Simulation summary

- ditantalum silicide (I4/mcm), Ta-rich by 0.2 at.%: RPBE + dilute-defect thermodynamics (remark: the same calculation in r2SCAN missed its lab check on diffusion in compounds) Q_eff(V_Ta, ⟂ c, 300 °C) = E_f + E_m 6.29 eV, effective activation energy for divacancy-mediated diffusion in the basal plane at 300 °C (formation + migration) 5.14 eV, in-plane (basal) effective diffusion activation energy for interstitial Ta at 300 °C, sum of formation and migration energies 7.52 eV
- an extra Ru atom in amorphous Ru72B28, relaxed from the largest voids, mean over sites: PBEsol on r2SCAN geometries (remark: the same calculation in r2SCAN missed its lab check; a learned potential made the glass; other atoms move most in some hops; a lower path may be missing; single hops understate the barrier to diffusion) minimum single-hop barrier 1.87 eV
- gaseous AsMe3, name: trimethylarsine: binary-encounter-Bethe (BEB) theory on Hartree-Fock orbitals with an ωB97M-V threshold (remark: not checked against measurements) electron-impact ionization rate constant (Maxwellian EEDF, T_e = 2 eV) 5e-16 m³/s, electron-impact ionization rate constant (Maxwellian EEDF, T_e = 3 eV) 3.4e-15 m³/s, electron-impact ionization rate constant (Maxwellian EEDF, T_e = 5 eV) 2e-14 m³/s, electron-impact ionization rate constant (Maxwellian EEDF, T_e = 10 eV) 9.6e-14 m³/s
- gas-phase electron-impact dissociative ionization SeO2Cl + e⁻ → Cl⁺ + SeO2 + 2e⁻: PBE0-D3(BJ)//ωB97X-D3(BJ) (remark: not checked against measurements) E_th (thermochemical, 0 K) 13.84 eV
- gas-phase dissociative electron attachment e⁻ + Mg(NEt2)(OH) → Mg(NEt2) + OH⁻: ωB97M-V//ωB97X-D3(BJ) (remark: not checked against measurements) E_th (thermochemical, 0 K) 3.09 eV
- AlN(0001), with NH2 on three in four of the top Al atoms and NH3 on the rest, after replacing 3.0 NH2 per nm² by F, 1.00 nm² cell: rev-vdW-DF2//r2SCAN+rVV10 (remark: the polar slab has an unscreened field) ΔE_vac vs. the unmodified surface (referenced to the potential deep in the slab) 0.48 eV
- amorphous In-Ga-Zn-O (In:Ga:Zn = 3:1:1), O atom (bonded to 4 In at 2.08 to 2.57 Å), defect-free, melt-quenched sample 3: DFT-r2SCAN (remark: such values missed their lab check; a learned potential made the glass) C_Q (e²qQ/h) of ¹⁷O 2.75 MHz, electric field gradient asymmetry parameter 0.25
- reaction [Fe(C2H3N3)(H2O)5]³⁺ + C2H3N3 ⇌ [Fe(C2H3N3)2(H2O)4]³⁺ + H2O in aqueous solution, ligand, in any protonation state: 1,2,4-triazole: PBE0-D3(BJ)/SMD//B3LYP-D4 with 12 explicit outer waters (remark: the same calculation in ωB97M-V/SMD missed its lab check; the method's mean absolute error on like measurements is 2.2 log units) log10 K_assoc at T = 25 °C -0.2
- amorphous In-Ga-Zn oxide (In:Ga:Zn = 1:2:1), O atom (bonded to 1 In, 1 Ga and 1 Zn; to 1 In, 1 Ga and 2 Zn without the defect; 2.77 Å from the defect) at interstitial H (charge -1; as H on metal; nearest metals Zn at 1.6 Å, Ga at 1.8 Å, In at 3.1 Å, Ga at 3.2 Å and Ga at 3.2 Å): HSE06 on r2SCAN geometries (remark: such values missed their lab check; a learned potential made the glass; usually not the lowest form at this charge) C_Q (e²qQ/h) of ¹⁷O 5.06 MHz
- a shorted capacitor of wurtzite AlN (0001) between Al(001) electrodes, 8 cation planes thick, fcc Al strained to fit the film, abrupt single-domain model: LDA on r2SCAN+rVV10 geometries (remark: the same calculation in HSE06 missed its lab check; an electrode reconstructed) Schottky barrier for electrons Φ_Bn (P away from the contact) 1.91 eV, φ_Bn at the interface where P points from the film into the electrode 1.92 eV, Schottky barrier for holes Φ_Bp (P away from the contact) 2.41 eV, hole injection barrier at the electrode to which the polarization points 2.41 eV
- gas-phase dissociative ionization e⁻ + TaCl4(OPh) → TaCl3(OPh)⁺ + Cl + 2 e⁻: B2GP-PLYP-D3(BJ)//ωB97X-D3(BJ) (remark: not checked against measurements) E_th (thermochemical, 0 K) 10.29 eV
- (101)-oriented α-cristobalite SiO2 with a single-silanol surface concentration of 4.9 × 10¹⁴ cm⁻², Hf atom (in a molecule with no bond to the surface; bonded to 3 N and 5 C) of intact adsorbed HfCp(NMe2)3, coverage 0.61 × 10¹⁴ cm⁻²: PBEsol ΔSCF on r2SCAN+rVV10 geometries (remark: its lab check passed, but had no case like this; its calibration, in a metal, may not carry over; less sure for a transition metal in a compound) binding energy E_b of the hafnium 4f7/2 level with respect to the vacuum level of the surface without adsorbates (calibrated to one measured line) 20.93 eV
- bixbyite indium oxide (Ia-3), H_O, at the chemical-potential limit giving the lowest formation energy, Δμ(H) = -0.71 eV, Δμ(O) = -3.07 eV (elemental references): r2SCAN with HSE06 band edges + a hydrogenic model with r2SCAN's band mass (remark: not checked against measurements) defect formation energy ΔH_D,q (q = 0, E_F = E_V) 1.12 eV
- (N, F) co-doped SrTiO3 perovskite (1 N and 1 F on O sites per 8 f.u.), lowest-energy configuration found, zero stress, space group P1, pseudocubic axes with a ≤ b ≤ c: DFT-PBEsol (remark: not checked against measurements; functionals disagree on how polar it is; its symmetry isn't settled; omits the quantum motion that keeps real SrTiO3 non-polar; includes local shifts around the defects) mean Ti polar displacement along the a axis 0.004 Å, mean Ti polar displacement along the b axis 0.025 Å, c component of the average Ti polar displacement 0.072 Å
- amorphous In-Ga-Zn oxide (In:Ga:Zn = 2:3:1), H atom (neighbours Ga at 1.54 Å (which has 3 O); nearest O at 2.24 and 2.62 Å) at an O vacancy holding one H (charge 0; as H on metal; the missing O was bonded to 2 Ga and 1 Zn; nearest metals Zn at 2.1 Å, In at 2.1 Å, In at 2.5 Å, Ga at 3.2 Å and Ga at 3.6 Å): LAK on r2SCAN geometries (remark: a learned potential made the glass; this form is never the stable one in HSE06) atomic s spin population ρ_s in the PAW sphere 0.002 electrons
- interstitial O at the coincidence interface of tetragonal MoSi2(110) with N-terminated WC-type TaN(0001), one solute atom per 0.71 nm², matched at 4:9 surface cells, rotated by 0.1°, TaN strained by 2.8% and 2.5%: DFT-PBEsol (remark: the same calculation in r2SCAN missed its lab check; an idealized interface, with no sites tried inside the TaN; the fracture surfaces are metastable) change in ideal work of separation per segregant atom, Rice-Wang thermodynamic model, segregant on the TaN fracture surface (negative if embrittling) -0.58 eV